Relaxed structures from a DFT study of these cases:
- a 2-atom Zn cluster on bare Si(100), with buckled dimers (p(2×2))
- a single Zn adatom on bare Si(100), with buckled dimers (p(2×2))
- a 3-atom Zn cluster on bare Si(100), with buckled dimers (p(2×2))
- a 4-atom Zn cluster on bare Si(100), with buckled dimers (p(2×2))
- a 5-atom Zn cluster on bare Si(100), with buckled dimers (p(2×2))
- a 6-atom Zn cluster on bare Si(100), with buckled dimers (p(2×2))

They can include metastable forms and reference structures, such as a clean host or a free molecule. Learned potentials proposed many of the starting structures, and made any amorphous part.

A slab (H16Si56Zn), relaxed in r2SCAN+rVV10 with the first 32 atoms held:
73
Lattice="10.8715 0 0 0 10.8715 0 0 0 27.7" pbc="T T F"
H 0.814 0.798 2.007
H 6.227 0.815 2
H 1.92 1.904 2.007
H 7.338 1.927 2
H 3.515 3.532 2.007
H 8.969 3.509 2
H 4.622 4.638 2.007
H 10.08 4.621 2
H 6.25 6.233 2.007
H 0.791 6.251 2
H 7.356 7.34 2.007
H 1.903 7.362 2
H 3.533 8.945 2
H 8.951 8.968 2.007
H 4.644 10.056 2
H 10.057 10.074 2.007
Si 0 0 2.928
Si 5.436 0 2.928
Si 2.718 2.718 2.928
Si 8.154 2.718 2.928
Si 0 5.436 2.928
Si 5.436 5.436 2.928
Si 2.718 8.154 2.928
Si 8.154 8.154 2.928
Si 4.077 1.359 4.287
Si 9.513 1.359 4.287
Si 1.359 4.077 4.287
Si 6.795 4.077 4.287
Si 4.077 6.795 4.287
Si 9.513 6.795 4.287
Si 1.359 9.513 4.287
Si 6.795 9.513 4.287
Si 8.136 0.018 5.645
Si 5.484 2.67 5.642
Si 2.715 5.439 5.645
Si 0.044 8.11 5.634
Si 10.829 2.748 5.652
Si 8.16 5.427 5.656
Si 5.406 8.197 5.652
Si 2.727 10.866 5.656
Si 1.35 1.387 6.935
Si 4.107 4.046 6.902
Si 6.767 6.804 6.935
Si 9.528 9.497 6.881
Si 6.811 1.343 7.108
Si 9.46 4.059 7.097
Si 1.378 6.776 7.076
Si 4.096 9.565 7.097
Si 8.165 8.178 8.228
Si 10.847 10.861 8.228
Si 2.73 2.728 8.254
Si 5.426 5.424 8.254
Si 10.868 5.393 8.442
Si 2.761 8.158 8.442
Si 5.446 0.049 8.561
Si 8.105 2.708 8.561
Si 1.396 3.975 9.701
Si 4.179 6.758 9.701
Si 9.497 6.863 9.675
Si 1.292 9.529 9.675
Si 9.641 1.329 9.8
Si 4.103 1.594 9.836
Si 6.56 4.051 9.836
Si 6.826 9.385 9.8
Si 2.048 0.729 10.475
Si 7.426 6.106 10.475
Si 8.865 10.161 10.655
Si 3.047 5.107 10.941
Si 0.466 2.308 11.139
Si 5.847 7.689 11.139
Si 10.597 8.429 11.065
Si 4.842 3.313 11.393
Zn 1.437 6.717 11.863

A slab (H16Si56Zn), relaxed in r2SCAN+rVV10 with the first 32 atoms held:
73
Lattice="10.8715 0 0 0 10.8715 0 0 0 27.7" pbc="T T F"
H 0.814 0.798 2.007
H 6.227 0.815 2
H 1.92 1.904 2.007
H 7.338 1.927 2
H 3.515 3.532 2.007
H 8.969 3.509 2
H 4.622 4.638 2.007
H 10.08 4.621 2
H 6.25 6.233 2.007
H 0.791 6.251 2
H 7.356 7.34 2.007
H 1.903 7.362 2
H 3.533 8.945 2
H 8.951 8.968 2.007
H 4.644 10.056 2
H 10.057 10.074 2.007
Si 0 0 2.928
Si 5.436 0 2.928
Si 2.718 2.718 2.928
Si 8.154 2.718 2.928
Si 0 5.436 2.928
Si 5.436 5.436 2.928
Si 2.718 8.154 2.928
Si 8.154 8.154 2.928
Si 4.077 1.359 4.287
Si 9.513 1.359 4.287
Si 1.359 4.077 4.287
Si 6.795 4.077 4.287
Si 4.077 6.795 4.287
Si 9.513 6.795 4.287
Si 1.359 9.513 4.287
Si 6.795 9.513 4.287
Si 8.145 0.008 5.648
Si 5.478 2.69 5.644
Si 10.83 2.755 5.646
Si 8.171 5.404 5.635
Si 2.712 5.451 5.645
Si 0.05 8.111 5.636
Si 5.392 8.198 5.638
Si 2.713 10.868 5.649
Si 1.318 1.373 6.935
Si 4.103 4.076 6.923
Si 6.785 6.8 6.874
Si 9.555 9.496 6.904
Si 6.814 1.357 7.086
Si 9.492 4.08 7.104
Si 1.38 6.776 7.091
Si 4.047 9.535 7.086
Si 2.722 2.724 8.235
Si 8.183 8.107 8.168
Si 10.831 0.018 8.283
Si 5.443 5.481 8.251
Si 5.423 0.021 8.463
Si 8.159 2.7 8.527
Si 0.007 5.428 8.488
Si 2.685 8.186 8.499
Si 6.901 9.424 9.569
Si 9.565 6.953 9.746
Si 9.603 1.307 9.829
Si 4.067 1.501 9.756
Si 1.344 3.925 9.762
Si 6.648 4.076 9.758
Si 4.15 6.807 9.769
Si 1.176 9.508 9.786
Si 1.999 0.687 10.484
Si 3.393 4.728 10.509
Si 7.555 6.09 10.46
Si 8.663 10.286 10.91
Si 5.951 7.755 10.99
Si 0.438 2.261 11.192
Si 4.983 3.168 11.202
Si 10.409 8.584 11.259
Zn 7.035 9.417 12.413

A slab (H16Si56Zn), relaxed in PBEsol with the first 32 atoms held:
73
Lattice="10.8715 0 0 0 10.8715 0 0 0 27.7" pbc="T T F"
H 0.814 0.798 2.007
H 6.227 0.815 2
H 1.92 1.904 2.007
H 7.338 1.927 2
H 3.515 3.532 2.007
H 8.969 3.509 2
H 4.622 4.638 2.007
H 10.08 4.621 2
H 6.25 6.233 2.007
H 0.791 6.251 2
H 7.356 7.34 2.007
H 1.903 7.362 2
H 3.533 8.945 2
H 8.951 8.968 2.007
H 4.644 10.056 2
H 10.057 10.074 2.007
Si 0 0 2.928
Si 5.436 0 2.928
Si 2.718 2.718 2.928
Si 8.154 2.718 2.928
Si 0 5.436 2.928
Si 5.436 5.436 2.928
Si 2.718 8.154 2.928
Si 8.154 8.154 2.928
Si 4.077 1.359 4.287
Si 9.513 1.359 4.287
Si 1.359 4.077 4.287
Si 6.795 4.077 4.287
Si 4.077 6.795 4.287
Si 9.513 6.795 4.287
Si 1.359 9.513 4.287
Si 6.795 9.513 4.287
Si 8.146 0.007 5.645
Si 5.48 2.689 5.641
Si 10.827 2.757 5.644
Si 8.172 5.403 5.63
Si 2.713 5.45 5.641
Si 0.053 8.109 5.633
Si 5.389 8.201 5.636
Si 2.712 10.87 5.646
Si 1.314 1.371 6.932
Si 4.106 4.077 6.919
Si 6.782 6.798 6.864
Si 9.556 9.494 6.897
Si 6.818 1.356 7.077
Si 9.489 4.082 7.097
Si 1.384 6.775 7.084
Si 4.045 9.537 7.079
Si 2.721 2.725 8.227
Si 5.442 5.485 8.247
Si 8.182 8.101 8.158
Si 10.83 0.016 8.28
Si 5.421 0.028 8.448
Si 8.157 2.701 8.516
Si 0.005 5.43 8.473
Si 2.683 8.188 8.486
Si 6.894 9.426 9.551
Si 4.08 1.513 9.741
Si 1.332 3.919 9.742
Si 6.636 4.064 9.742
Si 9.578 6.964 9.733
Si 9.614 1.326 9.816
Si 4.15 6.816 9.757
Si 1.169 9.494 9.779
Si 1.991 0.697 10.413
Si 3.402 4.717 10.444
Si 7.548 6.098 10.395
Si 8.683 10.277 10.859
Si 5.96 7.757 10.977
Si 0.448 2.26 11.191
Si 4.98 3.172 11.209
Si 10.405 8.586 11.267
Zn 7.104 9.375 12.406

A slab (H16Si56Zn), relaxed in rev-vdW-DF2 with the first 32 atoms held:
73
Lattice="10.8715 0 0 0 10.8715 0 0 0 27.7" pbc="T T F"
H 0.814 0.798 2.007
H 6.227 0.815 2
H 1.92 1.904 2.007
H 7.338 1.927 2
H 3.515 3.532 2.007
H 8.969 3.509 2
H 4.622 4.638 2.007
H 10.08 4.621 2
H 6.25 6.233 2.007
H 0.791 6.251 2
H 7.356 7.34 2.007
H 1.903 7.362 2
H 3.533 8.945 2
H 8.951 8.968 2.007
H 4.644 10.056 2
H 10.057 10.074 2.007
Si 0 0 2.928
Si 5.436 0 2.928
Si 2.718 2.718 2.928
Si 8.154 2.718 2.928
Si 0 5.436 2.928
Si 5.436 5.436 2.928
Si 2.718 8.154 2.928
Si 8.154 8.154 2.928
Si 4.077 1.359 4.287
Si 9.513 1.359 4.287
Si 1.359 4.077 4.287
Si 6.795 4.077 4.287
Si 4.077 6.795 4.287
Si 9.513 6.795 4.287
Si 1.359 9.513 4.287
Si 6.795 9.513 4.287
Si 8.17 5.405 5.645
Si 0.049 8.112 5.646
Si 8.144 0.009 5.658
Si 5.478 2.691 5.654
Si 10.83 2.755 5.658
Si 2.712 5.451 5.655
Si 5.393 8.197 5.651
Si 2.713 10.869 5.66
Si 4.1 4.074 6.943
Si 6.784 6.797 6.897
Si 9.554 9.497 6.922
Si 1.318 1.371 6.958
Si 6.814 1.358 7.102
Si 9.491 4.082 7.12
Si 1.38 6.776 7.107
Si 4.048 9.536 7.102
Si 8.184 8.107 8.199
Si 10.827 0.019 8.314
Si 2.721 2.723 8.267
Si 5.438 5.48 8.282
Si 5.42 0.025 8.487
Si 0.004 5.43 8.513
Si 2.683 8.19 8.521
Si 8.156 2.704 8.552
Si 6.894 9.426 9.605
Si 4.077 1.507 9.8
Si 1.335 3.923 9.799
Si 6.641 4.072 9.796
Si 4.146 6.813 9.806
Si 9.577 6.964 9.787
Si 1.173 9.502 9.823
Si 9.606 1.32 9.866
Si 1.998 0.693 10.524
Si 7.554 6.094 10.505
Si 3.392 4.726 10.555
Si 8.672 10.277 10.932
Si 5.948 7.77 11.043
Si 0.425 2.276 11.272
Si 4.997 3.158 11.289
Si 10.429 8.573 11.345
Zn 7.033 9.462 12.521

A slab (H16Si56Zn2, net moment 2 μB), relaxed in r2SCAN+rVV10 with the first 32 atoms held:
74
Lattice="10.8715 0 0 0 10.8715 0 0 0 27.7" pbc="T T F"
H 0.814 0.798 2.007
H 6.227 0.815 2
H 1.92 1.904 2.007
H 7.338 1.927 2
H 3.515 3.532 2.007
H 8.969 3.509 2
H 4.622 4.638 2.007
H 10.08 4.621 2
H 6.25 6.233 2.007
H 0.791 6.251 2
H 7.356 7.34 2.007
H 1.903 7.362 2
H 3.533 8.945 2
H 8.951 8.968 2.007
H 4.644 10.056 2
H 10.057 10.074 2.007
Si 0 0 2.928
Si 5.436 0 2.928
Si 2.718 2.718 2.928
Si 8.154 2.718 2.928
Si 0 5.436 2.928
Si 5.436 5.436 2.928
Si 2.718 8.154 2.928
Si 8.154 8.154 2.928
Si 4.077 1.359 4.287
Si 9.513 1.359 4.287
Si 1.359 4.077 4.287
Si 6.795 4.077 4.287
Si 4.077 6.795 4.287
Si 9.513 6.795 4.287
Si 1.359 9.513 4.287
Si 6.795 9.513 4.287
Si 8.139 0.004 5.647
Si 5.46 2.682 5.642
Si 10.848 2.755 5.642
Si 2.687 5.447 5.644
Si 8.168 5.433 5.647
Si 0.029 8.11 5.64
Si 5.407 8.198 5.64
Si 2.749 10.861 5.644
Si 1.374 1.381 6.905
Si 4.062 4.056 6.906
Si 6.798 6.841 6.914
Si 9.509 9.467 6.914
Si 6.793 1.338 7.074
Si 9.515 4.099 7.075
Si 1.351 6.772 7.091
Si 4.085 9.536 7.091
Si 5.416 5.455 8.16
Si 0.021 10.853 8.16
Si 2.718 2.718 8.299
Si 8.154 8.154 8.299
Si 8.153 2.719 8.426
Si 2.718 8.153 8.449
Si 10.857 5.443 8.528
Si 5.45 10.865 8.528
Si 9.603 1.261 9.587
Si 6.704 4.176 9.588
Si 4.165 6.766 9.696
Si 1.271 9.541 9.696
Si 4.113 1.489 9.819
Si 1.324 3.948 9.82
Si 9.399 6.83 9.802
Si 6.908 9.478 9.803
Si 2.027 0.702 10.524
Si 3.411 4.734 10.524
Si 6.012 7.577 10.885
Si 10.296 8.732 10.884
Si 0.32 2.214 11.115
Si 5.118 3.221 11.118
Si 7.639 5.831 11.052
Si 8.669 10.478 11.053
Zn 8.839 1.722 12.224
Zn 7.482 3.715 12.224

A slab (H16Si56Zn2), relaxed in r2SCAN+rVV10 with the first 32 atoms held:
74
Lattice="10.8715 0 0 0 10.8715 0 0 0 27.7" pbc="T T F"
H 0.814 0.798 2.007
H 6.227 0.815 2
H 1.92 1.904 2.007
H 7.338 1.927 2
H 3.515 3.532 2.007
H 8.969 3.509 2
H 4.622 4.638 2.007
H 10.08 4.621 2
H 6.25 6.233 2.007
H 0.791 6.251 2
H 7.356 7.34 2.007
H 1.903 7.362 2
H 3.533 8.945 2
H 8.951 8.968 2.007
H 4.644 10.056 2
H 10.057 10.074 2.007
Si 0 0 2.928
Si 5.436 0 2.928
Si 2.718 2.718 2.928
Si 8.154 2.718 2.928
Si 0 5.436 2.928
Si 5.436 5.436 2.928
Si 2.718 8.154 2.928
Si 8.154 8.154 2.928
Si 4.077 1.359 4.287
Si 9.513 1.359 4.287
Si 1.359 4.077 4.287
Si 6.795 4.077 4.287
Si 4.077 6.795 4.287
Si 9.513 6.795 4.287
Si 1.359 9.513 4.287
Si 6.795 9.513 4.287
Si 8.142 0.031 5.644
Si 5.479 2.691 5.641
Si 10.835 2.742 5.644
Si 8.158 5.419 5.646
Si 2.713 5.453 5.646
Si 0.037 8.13 5.644
Si 5.393 8.181 5.641
Si 2.73 10.841 5.644
Si 1.338 1.344 6.911
Si 4.123 4.086 6.917
Si 6.75 6.787 6.918
Si 9.534 9.528 6.911
Si 6.815 1.366 7.096
Si 9.49 4.074 7.081
Si 1.382 6.799 7.081
Si 4.056 9.506 7.096
Si 2.739 2.701 8.159
Si 8.132 8.172 8.16
Si 0 0 8.308
Si 5.435 5.437 8.309
Si 0 5.437 8.433
Si 5.436 0.001 8.459
Si 8.141 2.734 8.533
Si 2.73 8.139 8.533
Si 1.467 3.989 9.592
Si 9.403 6.884 9.593
Si 4.042 1.458 9.698
Si 6.829 9.416 9.699
Si 9.639 1.392 9.828
Si 6.757 4.192 9.817
Si 4.114 6.682 9.818
Si 1.232 9.481 9.828
Si 2.008 0.701 10.524
Si 8.863 10.173 10.525
Si 4.853 3.3 10.896
Si 6.017 7.575 10.899
Si 0.501 2.398 11.107
Si 3.109 4.926 11.055
Si 7.761 5.949 11.055
Si 10.37 8.475 11.108
Zn 0.979 4.734 12.223
Zn 9.89 6.14 12.223

A slab (H16Si56Zn2), relaxed in r2SCAN+rVV10 with the first 32 atoms held:
74
Lattice="10.8715 0 0 0 10.8715 0 0 0 27.7" pbc="T T F"
H 0.814 0.798 2.007
H 6.227 0.815 2
H 1.92 1.904 2.007
H 7.338 1.927 2
H 3.515 3.532 2.007
H 8.969 3.509 2
H 4.622 4.638 2.007
H 10.08 4.621 2
H 6.25 6.233 2.007
H 0.791 6.251 2
H 7.356 7.34 2.007
H 1.903 7.362 2
H 3.533 8.945 2
H 8.951 8.968 2.007
H 4.644 10.056 2
H 10.057 10.074 2.007
Si 0 0 2.928
Si 5.436 0 2.928
Si 2.718 2.718 2.928
Si 8.154 2.718 2.928
Si 0 5.436 2.928
Si 5.436 5.436 2.928
Si 2.718 8.154 2.928
Si 8.154 8.154 2.928
Si 4.077 1.359 4.287
Si 9.513 1.359 4.287
Si 1.359 4.077 4.287
Si 6.795 4.077 4.287
Si 4.077 6.795 4.287
Si 9.513 6.795 4.287
Si 1.359 9.513 4.287
Si 6.795 9.513 4.287
Si 8.137 0.005 5.646
Si 5.46 2.681 5.644
Si 10.847 2.755 5.644
Si 2.688 5.448 5.644
Si 8.17 5.432 5.646
Si 0.028 8.111 5.642
Si 5.409 8.197 5.641
Si 2.748 10.86 5.644
Si 1.374 1.381 6.912
Si 4.062 4.055 6.912
Si 6.802 6.84 6.919
Si 9.505 9.467 6.919
Si 6.792 1.336 7.082
Si 9.516 4.101 7.081
Si 1.353 6.774 7.096
Si 4.084 9.534 7.096
Si 5.419 5.457 8.162
Si 0.018 10.851 8.162
Si 2.718 2.718 8.307
Si 8.154 8.154 8.31
Si 8.154 2.718 8.433
Si 10.857 5.449 8.533
Si 2.718 8.154 8.46
Si 5.451 10.859 8.534
Si 9.602 1.253 9.595
Si 6.705 4.184 9.595
Si 4.174 6.76 9.701
Si 1.262 9.547 9.701
Si 4.11 1.487 9.829
Si 1.327 3.95 9.829
Si 9.4 6.834 9.818
Si 6.907 9.474 9.819
Si 2.018 0.712 10.525
Si 3.419 4.724 10.525
Si 6.014 7.573 10.903
Si 10.294 8.735 10.903
Si 0.32 2.218 11.11
Si 5.117 3.218 11.112
Si 7.643 5.83 11.053
Si 8.665 10.478 11.053
Zn 8.844 1.727 12.228
Zn 7.473 3.709 12.229

A slab (H16Si56Zn2), relaxed in r2SCAN+rVV10 with the first 32 atoms held:
74
Lattice="10.8715 0 0 0 10.8715 0 0 0 27.7" pbc="T T F"
H 0.814 0.798 2.007
H 6.227 0.815 2
H 1.92 1.904 2.007
H 7.338 1.927 2
H 3.515 3.532 2.007
H 8.969 3.509 2
H 4.622 4.638 2.007
H 10.08 4.621 2
H 6.25 6.233 2.007
H 0.791 6.251 2
H 7.356 7.34 2.007
H 1.903 7.362 2
H 3.533 8.945 2
H 8.951 8.968 2.007
H 4.644 10.056 2
H 10.057 10.074 2.007
Si 0 0 2.928
Si 5.436 0 2.928
Si 2.718 2.718 2.928
Si 8.154 2.718 2.928
Si 0 5.436 2.928
Si 5.436 5.436 2.928
Si 2.718 8.154 2.928
Si 8.154 8.154 2.928
Si 4.077 1.359 4.287
Si 9.513 1.359 4.287
Si 1.359 4.077 4.287
Si 6.795 4.077 4.287
Si 4.077 6.795 4.287
Si 9.513 6.795 4.287
Si 1.359 9.513 4.287
Si 6.795 9.513 4.287
Si 8.133 0.018 5.646
Si 10.831 2.756 5.63
Si 8.158 5.432 5.645
Si 0.041 8.125 5.645
Si 5.396 8.195 5.639
Si 2.741 10.846 5.638
Si 5.466 2.678 5.651
Si 2.714 5.446 5.651
Si 1.344 1.361 6.876
Si 4.098 4.062 6.936
Si 6.756 6.812 6.917
Si 9.511 9.495 6.912
Si 6.782 1.322 7.105
Si 9.494 4.086 7.07
Si 1.412 6.816 7.088
Si 4.075 9.53 7.102
Si 10.869 0.009 8.209
Si 2.7 2.683 8.216
Si 8.13 8.166 8.23
Si 5.443 5.426 8.269
Si 0.011 5.468 8.42
Si 8.113 2.728 8.462
Si 2.781 8.162 8.54
Si 5.423 10.842 8.557
Si 9.435 6.865 9.636
Si 9.604 1.362 9.683
Si 1.377 3.998 9.662
Si 6.714 4.142 9.733
Si 1.282 9.601 9.743
Si 4.061 1.52 9.803
Si 4.29 6.8 9.843
Si 6.775 9.297 9.833
Si 3.423 4.763 10.489
Si 8.785 10.207 10.498
Si 2.008 0.786 10.652
Si 7.866 5.749 10.999
Si 10.416 8.604 10.98
Si 0.278 2.468 11.09
Si 5.025 3.208 11.147
Si 6.073 7.524 11.313
Zn 9.849 4.498 12
Zn 0.123 6.62 12.306

A slab (H16Si56Zn2), relaxed in PBEsol with the first 32 atoms held:
74
Lattice="10.8715 0 0 0 10.8715 0 0 0 27.7" pbc="T T F"
H 0.814 0.798 2.007
H 6.227 0.815 2
H 1.92 1.904 2.007
H 7.338 1.927 2
H 3.515 3.532 2.007
H 8.969 3.509 2
H 4.622 4.638 2.007
H 10.08 4.621 2
H 6.25 6.233 2.007
H 0.791 6.251 2
H 7.356 7.34 2.007
H 1.903 7.362 2
H 3.533 8.945 2
H 8.951 8.968 2.007
H 4.644 10.056 2
H 10.057 10.074 2.007
Si 0 0 2.928
Si 5.436 0 2.928
Si 2.718 2.718 2.928
Si 8.154 2.718 2.928
Si 0 5.436 2.928
Si 5.436 5.436 2.928
Si 2.718 8.154 2.928
Si 8.154 8.154 2.928
Si 4.077 1.359 4.287
Si 9.513 1.359 4.287
Si 1.359 4.077 4.287
Si 6.795 4.077 4.287
Si 4.077 6.795 4.287
Si 9.513 6.795 4.287
Si 1.359 9.513 4.287
Si 6.795 9.513 4.287
Si 8.138 0.003 5.643
Si 5.46 2.68 5.64
Si 10.847 2.756 5.64
Si 2.686 5.449 5.638
Si 8.169 5.433 5.643
Si 0.027 8.111 5.64
Si 5.409 8.197 5.639
Si 2.75 10.858 5.638
Si 1.38 1.383 6.903
Si 4.056 4.053 6.903
Si 6.804 6.841 6.918
Si 9.503 9.466 6.918
Si 6.79 1.332 7.072
Si 9.518 4.105 7.072
Si 1.353 6.772 7.088
Si 4.083 9.536 7.088
Si 5.406 5.462 8.149
Si 0.03 10.846 8.149
Si 2.718 2.718 8.303
Si 8.154 8.154 8.315
Si 8.154 2.718 8.412
Si 2.718 8.154 8.441
Si 10.864 5.445 8.521
Si 5.444 10.863 8.521
Si 9.613 1.267 9.562
Si 6.694 4.169 9.562
Si 4.166 6.765 9.687
Si 1.271 9.543 9.687
Si 4.12 1.498 9.815
Si 1.317 3.939 9.815
Si 9.406 6.822 9.804
Si 6.901 9.486 9.804
Si 2.011 0.73 10.469
Si 3.426 4.706 10.469
Si 6.028 7.56 10.854
Si 10.28 8.748 10.854
Si 7.635 5.817 11.009
Si 8.673 10.491 11.01
Si 0.308 2.216 11.106
Si 5.129 3.221 11.107
Zn 8.857 1.733 12.199
Zn 7.456 3.703 12.199

A slab (H16Si56Zn2), relaxed in rev-vdW-DF2 with the first 32 atoms held:
74
Lattice="10.8715 0 0 0 10.8715 0 0 0 27.7" pbc="T T F"
H 0.814 0.798 2.007
H 6.227 0.815 2
H 1.92 1.904 2.007
H 7.338 1.927 2
H 3.515 3.532 2.007
H 8.969 3.509 2
H 4.622 4.638 2.007
H 10.08 4.621 2
H 6.25 6.233 2.007
H 0.791 6.251 2
H 7.356 7.34 2.007
H 1.903 7.362 2
H 3.533 8.945 2
H 8.951 8.968 2.007
H 4.644 10.056 2
H 10.057 10.074 2.007
Si 0 0 2.928
Si 5.436 0 2.928
Si 2.718 2.718 2.928
Si 8.154 2.718 2.928
Si 0 5.436 2.928
Si 5.436 5.436 2.928
Si 2.718 8.154 2.928
Si 8.154 8.154 2.928
Si 4.077 1.359 4.287
Si 9.513 1.359 4.287
Si 1.359 4.077 4.287
Si 6.795 4.077 4.287
Si 4.077 6.795 4.287
Si 9.513 6.795 4.287
Si 1.359 9.513 4.287
Si 6.795 9.513 4.287
Si 8.137 0.006 5.657
Si 5.46 2.682 5.654
Si 10.848 2.755 5.654
Si 2.688 5.448 5.652
Si 8.17 5.431 5.657
Si 0.026 8.112 5.652
Si 5.41 8.196 5.652
Si 2.749 10.86 5.652
Si 1.376 1.38 6.929
Si 4.06 4.056 6.929
Si 6.803 6.839 6.941
Si 9.504 9.469 6.941
Si 6.794 1.339 7.1
Si 9.514 4.097 7.1
Si 1.353 6.773 7.111
Si 4.083 9.535 7.111
Si 5.417 5.455 8.191
Si 0.019 10.853 8.191
Si 2.718 2.718 8.333
Si 8.154 8.154 8.344
Si 8.154 2.718 8.468
Si 2.718 8.154 8.479
Si 10.859 5.444 8.555
Si 5.449 10.864 8.556
Si 9.609 1.259 9.636
Si 6.699 4.177 9.637
Si 4.171 6.766 9.736
Si 1.265 9.542 9.736
Si 4.117 1.493 9.861
Si 1.32 3.944 9.861
Si 9.408 6.828 9.852
Si 6.9 9.48 9.852
Si 2.028 0.706 10.576
Si 3.409 4.73 10.576
Si 6.002 7.585 10.958
Si 10.306 8.723 10.958
Si 7.636 5.835 11.081
Si 8.672 10.473 11.081
Si 0.317 2.219 11.171
Si 5.12 3.217 11.172
Zn 8.835 1.703 12.357
Zn 7.478 3.734 12.357

A slab (H16Si56Zn3), relaxed in r2SCAN+rVV10 with the first 32 atoms held:
75
Lattice="10.8715 0 0 0 10.8715 0 0 0 27.7" pbc="T T F"
H 0.814 0.798 2.007
H 6.227 0.815 2
H 1.92 1.904 2.007
H 7.338 1.927 2
H 3.515 3.532 2.007
H 8.969 3.509 2
H 4.622 4.638 2.007
H 10.08 4.621 2
H 6.25 6.233 2.007
H 0.791 6.251 2
H 7.356 7.34 2.007
H 1.903 7.362 2
H 3.533 8.945 2
H 8.951 8.968 2.007
H 4.644 10.056 2
H 10.057 10.074 2.007
Si 0 0 2.928
Si 5.436 0 2.928
Si 2.718 2.718 2.928
Si 8.154 2.718 2.928
Si 0 5.436 2.928
Si 5.436 5.436 2.928
Si 2.718 8.154 2.928
Si 8.154 8.154 2.928
Si 4.077 1.359 4.287
Si 9.513 1.359 4.287
Si 1.359 4.077 4.287
Si 6.795 4.077 4.287
Si 4.077 6.795 4.287
Si 9.513 6.795 4.287
Si 1.359 9.513 4.287
Si 6.795 9.513 4.287
Si 8.127 0.036 5.646
Si 5.465 2.686 5.643
Si 10.844 2.731 5.644
Si 8.164 5.428 5.642
Si 2.719 5.45 5.649
Si 0.034 8.125 5.637
Si 5.392 8.192 5.645
Si 2.739 10.844 5.64
Si 1.36 1.343 6.922
Si 4.117 4.078 6.933
Si 6.766 6.806 6.914
Si 9.52 9.518 6.894
Si 6.778 1.353 7.106
Si 9.487 4.063 7.061
Si 1.396 6.81 7.073
Si 4.062 9.529 7.104
Si 2.739 2.702 8.209
Si 8.115 8.213 8.195
Si 0.029 10.814 8.25
Si 5.465 5.434 8.276
Si 0.007 5.427 8.39
Si 5.414 0.008 8.528
Si 8.112 2.736 8.499
Si 2.754 8.145 8.523
Si 9.414 6.86 9.539
Si 1.427 3.998 9.625
Si 9.578 1.29 9.68
Si 3.98 1.463 9.784
Si 6.764 4.203 9.829
Si 4.245 6.756 9.752
Si 6.712 9.321 9.799
Si 1.291 9.544 9.803
Si 8.749 10.137 10.5
Si 0.433 2.256 10.948
Si 4.875 3.309 10.945
Si 3.169 5.014 10.918
Si 2.153 0.551 10.965
Si 7.706 6.045 10.996
Si 10.392 8.494 10.994
Si 5.864 7.667 11.266
Zn 10.414 4.063 12.184
Zn 1.376 5.794 12.226
Zn 9.783 6.448 12.195

A slab (H16Si56Zn3), relaxed in r2SCAN+rVV10 with the first 32 atoms held:
75
Lattice="10.8715 0 0 0 10.8715 0 0 0 27.7" pbc="T T F"
H 0.814 0.798 2.007
H 6.227 0.815 2
H 1.92 1.904 2.007
H 7.338 1.927 2
H 3.515 3.532 2.007
H 8.969 3.509 2
H 4.622 4.638 2.007
H 10.08 4.621 2
H 6.25 6.233 2.007
H 0.791 6.251 2
H 7.356 7.34 2.007
H 1.903 7.362 2
H 3.533 8.945 2
H 8.951 8.968 2.007
H 4.644 10.056 2
H 10.057 10.074 2.007
Si 0 0 2.928
Si 5.436 0 2.928
Si 2.718 2.718 2.928
Si 8.154 2.718 2.928
Si 0 5.436 2.928
Si 5.436 5.436 2.928
Si 2.718 8.154 2.928
Si 8.154 8.154 2.928
Si 4.077 1.359 4.287
Si 9.513 1.359 4.287
Si 1.359 4.077 4.287
Si 6.795 4.077 4.287
Si 4.077 6.795 4.287
Si 9.513 6.795 4.287
Si 1.359 9.513 4.287
Si 6.795 9.513 4.287
Si 8.134 0.037 5.636
Si 8.174 5.399 5.636
Si 0.051 8.115 5.633
Si 5.385 8.193 5.633
Si 5.473 2.695 5.652
Si 10.835 2.74 5.652
Si 2.719 5.445 5.652
Si 2.718 10.863 5.652
Si 1.328 1.358 6.949
Si 4.109 4.078 6.949
Si 6.758 6.779 6.86
Si 9.55 9.529 6.861
Si 6.812 1.371 7.104
Si 9.496 4.065 7.104
Si 1.383 6.775 7.09
Si 4.054 9.533 7.09
Si 8.154 8.154 8.061
Si 2.719 2.718 8.247
Si 5.478 5.443 8.287
Si 10.831 10.864 8.288
Si 5.428 0.013 8.476
Si 0.01 5.422 8.476
Si 2.719 8.153 8.505
Si 8.154 2.718 8.558
Si 9.393 6.906 9.553
Si 6.916 9.401 9.553
Si 9.617 1.305 9.822
Si 4.079 1.499 9.774
Si 1.358 3.936 9.774
Si 6.692 4.131 9.822
Si 4.193 6.787 9.788
Si 1.245 9.52 9.788
Si 2.015 0.722 10.524
Si 3.423 4.713 10.523
Si 7.707 5.969 10.924
Si 8.603 10.338 10.924
Si 6.029 7.702 10.96
Si 10.28 8.605 10.959
Si 0.43 2.276 11.195
Si 5.007 3.16 11.195
Zn 9.354 6.91 12.417
Zn 6.956 9.397 12.418
Zn 8.152 8.149 14.262
